2×1-reconstructed (100) face of silicon with one fluorine atom chemisorbed on every dimer atom, band of the Si-F stretch of F bonded to Si (8 modes per cell), 1.2 nm² per periodic cell by rev-vdW-DF2 => harmonic wavenumber (intensity-weighted mean) 851 cm-1
alpha-Al2O3 [R-3c], C on O's site next to interstitial Cu, charge -1, C1 symmetry, local vibrational mode: the 2nd highest of 2 by HSE06 at r²SCAN's lattice (remark: its lab check passed, but had no case like this) => harmonic wavenumber 941 cm-1
SiO2(101) (α-cristobalite, 4.9 single silanols/nm²), band of the rock of CH3 bonded to N (mixed with the antisymmetric deformation of CH3 bonded to N; the highest in wavenumber of 5 such; one mode per cell) at the reacting site after the step O-H* + SiMe2(NMe2)2 → O-SiMe(NMe2)2* + CH4, 1.6 nm² per periodic cell by r²SCAN+rVV10 (remark: such values missed their lab check in r2SCAN+rVV10; the product may have lower forms) => harmonic wavenumber 1326 cm-1, harmonic wavenumber with D in place of H 1256 cm-1
gallium(III) nitride, (O_N–H_i) defect complex, charge 0, Cs symmetry, local vibrational mode: the 3rd highest of 4 by HSE06 at r²SCAN's lattice => harmonic wavenumber 1123 cm-1
β-Si3N4(0001) with 6.0 NH2 and 6.0 NH per nm², band of the wag of NH2 bonded to Mo (mixed with the Mo-N stretch of NH2 bonded to Mo; one mode per cell) at the reacting site after the step N-MoCl4* + NH3 → N-MoCl3(NH2)* + HCl (earlier: MoCl5 binds at N-H and loses Cl as HCl; one surface proton had also moved), 1.5 nm² cell by rev-vdW-DF2 (remark: such values missed their lab check in r2SCAN+rVV10; the product may have lower forms; less sure, as it couples to atoms that were held) => harmonic wavenumber 495 cm-1
monoclinic zirconium oxide, (Ta_Zr–H_i) defect complex, charge 0, C1 symmetry, local vibrational mode: the 2nd highest of 3 by PBEsol at r²SCAN's lattice => harmonic wavenumber 1208 cm-1
Ge(100)-(2×1) with coadsorbed OH and H (one pair per dimer, all OH along one edge of the dimer row), band of the rock of CH3 bonded to C (mixed with the rock of CH3 bonded to N; the highest in wavenumber of 3 such; 4 modes per cell) at the reacting site after the step O-H* + Hf(NEtMe)4 → O-Hf(NEtMe)3* + HNEtMe, 1.3 nm² per periodic cell by r²SCAN+rVV10 (remark: the product may have lower forms) => harmonic wavenumber (intensity-weighted mean) 1082 cm-1
monoclinic HfO2 [P21/c], interstitial H next to interstitial O, charge -1, C1 symmetry, local vibrational mode: the 3rd highest of 3, a bend or wag of H across its bond to O by r2SCAN meta-GGA (remark: may lie within the host's longitudinal optical band) => harmonic wavenumber 856 cm-1, harmonic wavenumber (¹⁸O in place of ¹⁶O at the defect's O) 851 cm-1